With AM05+U, we obtain for Sr₂MnSnO₆ in P3̄m1 a volume of 14.2 Å³/atom. Calculations on ordered Cd₀.₅Zn₀.₅O in R3m with GGA-PBE yield a volume of 14.6 Å³/atom. Calculations on Au₄N₃Br₃ in C2 with GGA-PBE yield a volume of 21.4 Å³/atom. Calculations on ZrGe in P6₃/mmc with GGA-PBE yield a volume of 21.5 Å³/atom. Calculations on MgZn2Cd3O6 in P3m1 with MACE-MPA-0 (machine-learned potential) yield a volume of 14.6 Å³/atom. Calculations on ordered In₀.₅Sc₀.₅N in P3m1 with PET-OMAD-S (machine-learned potential) yield a volume of 14.8 Å³/atom. Calculations on PtSeTe in P3m1 with GGA-PBE yield a volume of 23.3 Å³/atom. With r²SCAN, we obtain for defect chalcopyrite CdIn2Se4 in I-4 a volume of 29.4 Å³/atom. With PET-OMat-S (machine-learned potential), we obtain for Y₂Sc₄InGaN₈ in Fmm2 a volume of 12.5 Å³/atom. Calculations on Li2ScAg2 in C2/m with GGA-PBEsol yield a volume of 16.7 Å³/atom. With MACE-MPA-0 (machine-learned potential), we obtain for Na6AuCuO4 in Cmmm a volume of 17.9 Å³/atom. With PET-OMat-S (machine-learned potential), we obtain for La₂Pt₃AuSn₂Si₂ in C2 a volume of 21.9 Å³/atom.